Computed values

Compound; Space group; Theory; Result
WTa; Fd-3m; r2SCAN; formation energy -0.06 eV/atom
Pd3Mo; I4/mmm; r2SCAN; density of states within about 0.4 eV of the Fermi level 0.746 states/eV per atom